Calculated properties

When gaseous MoCp2Me⁺ (triplet, cation of: bis(cyclopentadienyl)(methyl)molybdenum) is calculated with ωB97M-V//ωB97X-D3(BJ) (remark: a ground state's spin is unsure), the triplet-to-singlet electronic energy change is 0.10 eV.
We ran r2SCAN-D4//ωB97X-D3(BJ) on gaseous Te(SH)⁺ (triplet, cation of: (sulfanyl)tellurium) (remark: the singlet is spin-contaminated, so the true gap may differ much; a ground state's spin is unsure) and found that its triplet-to-singlet electronic energy change is 0.14 eV.
We ran PBE0-D3(BJ)//ωB97X-D3(BJ) on gaseous TaBr2⁻ (triplet, anion of: tantalum dibromide) (remark: the singlet is spin-contaminated, so the true gap is probably about twice this; a ground state's spin is unsure) and found that its triplet-to-singlet electronic energy change is 0.21 eV.
When gaseous V(SH)4⁻ (triplet, anion of: tetrakis(sulfanyl)vanadium) is calculated with PBE0-D3(BJ)//ωB97X-D3(BJ) (remark: the singlet is spin-contaminated, so the true gap is probably about twice this), the triplet-to-singlet electronic energy change is 0.54 eV.
When gaseous PdBr⁺ (triplet, cation of: palladium monobromide) is calculated with r2SCAN-D4//ωB97X-D3(BJ) (remark: the singlet is spin-contaminated, so the true gap is probably about twice this), the triplet-to-singlet electronic energy change is 0.15 eV.
When gaseous Si(NH2)⁻ (triplet, anion of: amidosilicon) is calculated with PBE0-D3(BJ)//ωB97X-D3(BJ) (remark: the singlet is spin-contaminated, so the true gap may differ much; a ground state's spin is unsure; the ion is at best metastable), the triplet-to-singlet electronic energy change is 0.10 eV.
When gaseous MnO2F (name: fluorodioxomanganese) is calculated with PBE0-D3(BJ)//ωB97X-D3(BJ) (remark: the singlet is spin-contaminated, so the true gap is probably about twice this; a ground state's spin is unsure), the triplet-to-singlet electronic energy change is 0.35 eV.
We ran PBE0-D3(BJ)//ωB97X-D3(BJ) on gaseous WHF2⁺ (triplet, cation of: difluorohydridotungsten) (remark: the singlet is spin-contaminated, so the true gap is probably about twice this) and found that its triplet-to-singlet electronic energy change is 0.39 eV.
When gaseous W(NH2)3⁺ (triplet, cation of: triamidotungsten) is calculated with ωB97M-V//ωB97X-D3(BJ) (remark: a ground state's spin is unsure), the triplet-to-singlet electronic energy change is 0.10 eV.
We ran ωB97M-V//ωB97X-D3(BJ) on gaseous Ir(O)H2⁺ (triplet, cation of: dihydridooxoiridium) (remark: the singlet is spin-contaminated, so the true gap is probably about twice this) and found that its triplet-to-singlet electronic energy change is 0.36 eV.
When gaseous Hf(NCO)⁻ (triplet, anion of: (isocyanato)hafnium) is calculated with PBE0-D3(BJ)//ωB97X-D3(BJ) (remark: the singlet is spin-contaminated, so the true gap is probably about twice this), the triplet-to-singlet electronic energy change is 0.18 eV.
We ran PBE0-D3(BJ)//ωB97X-D3(BJ) on gaseous Mo(NtBu)(OH)⁺ (triplet, cation of: (tert-butylimido)(hydroxo)molybdenum) (remark: the singlet is spin-contaminated, so the true gap is probably about twice this) and found that its triplet-to-singlet electronic energy change is 0.35 eV.
When gaseous NbO(OMe) (name: methoxooxoniobium) is calculated with r2SCAN-D4//ωB97X-D3(BJ) (remark: the singlet is spin-contaminated, so the true gap is probably about twice this), the triplet-to-singlet electronic energy change is 0.16 eV.
When gaseous NI2⁺ (triplet, cation of: nitrogen diiodide) is calculated with r2SCAN-D4//ωB97X-D3(BJ) (remark: the singlet is spin-contaminated, so the true gap may differ much; a ground state's spin is unsure), the triplet-to-singlet electronic energy change is 0.03 eV.
When gaseous IrCl3 (name: iridium trichloride) is calculated with PBE0-D3(BJ)//ωB97X-D3(BJ), the triplet-to-singlet electronic energy change is 0.27 eV.
We ran B2GP-PLYP-D3(BJ)//ωB97X-D3(BJ) on gaseous MoO(OEt)⁺ (triplet, cation of: ethoxooxomolybdenum) (remark: the singlet is spin-contaminated, so the true gap is probably about twice this) and found that its triplet-to-singlet electronic energy change is 0.27 eV.
When gaseous W(O)H⁺ (triplet, cation of: hydridooxotungsten) is calculated with r2SCAN-D4//ωB97X-D3(BJ) (remark: the singlet is spin-contaminated, so the true gap is probably about twice this), the triplet-to-singlet electronic energy change is 0.26 eV.
We ran PBE0-D3(BJ)//ωB97X-D3(BJ) on gaseous RuHCl2⁺ (triplet, cation of: dichlorohydridoruthenium) (remark: the singlet is spin-contaminated, so the true gap is probably about twice this) and found that its triplet-to-singlet electronic energy change is 0.28 eV.
When gaseous PtI⁺ (triplet, cation of: platinum monoiodide) is calculated with r2SCAN-D4//ωB97X-D3(BJ) (remark: the singlet is spin-contaminated, so the true gap is probably about twice this; the ion may have a lower form), the triplet-to-singlet electronic energy change is 0.10 eV.
When gaseous TeBr⁺ (triplet, cation of: tellurium monobromide) is calculated with ωB97M-V//ωB97X-D3(BJ) (remark: the singlet is spin-contaminated, so the true gap is probably about twice this), the triplet-to-singlet electronic energy change is 0.27 eV.
We ran PBE0-D3(BJ)//ωB97X-D3(BJ) on gaseous MoBr4 (name: molybdenum tetrabromide) (remark: the singlet is spin-contaminated, so the true gap is probably about twice this) and found that its triplet-to-singlet electronic energy change is 0.35 eV.
We ran B2GP-PLYP-D3(BJ)//ωB97X-D3(BJ) on gaseous W(NtBu) (name: (tert-butylimido)tungsten) (remark: the singlet is spin-contaminated, so the true gap is probably about twice this; spin-contaminated) and found that its triplet-to-singlet electronic energy change is 0.20 eV.
When gaseous Rh(hfac) (name: (hexafluoroacetylacetonato)rhodium) is calculated with PBE0-D3(BJ)//ωB97X-D3(BJ) (remark: the singlet is spin-contaminated, so the true gap may differ much; a ground state's spin is unsure), the triplet-to-singlet electronic energy change is 0.06 eV.
When gaseous VO⁺ (triplet, cation of: vanadium monoxide) is calculated with B2GP-PLYP-D3(BJ)//ωB97X-D3(BJ) (remark: the singlet is spin-contaminated, so the true gap is probably about twice this), the triplet-to-singlet electronic energy change is 0.26 eV.